Calculated properties

Formula & Case & Theory & Remark & Result \\
\hline
bare wz-ZnO(10-10) & top Zn atom (originally bonded to 3 O) carrying 1 CF3COO (the surface has 1 H on its O atoms), 1.34 nm² cell & r²SCAN+rVV10 & - & Bader charge on Zn 1.34 e; net Bader charge of all ligands -0.74 e; Δz(Zn), outward positive 0.32 Å; shortest Zn–surface bond length 1.92 Å; number of bonds anchoring the zinc atom to the surface that remain 3 \\
dissociative ionization of gaseous MoH by electron impact to form Mo⁺ + H + 2 e⁻ & - & CCSD(T)//ωB97X-D3(BJ) & not checked against measurements & thermochemical onset at 0 K 9.41 eV \\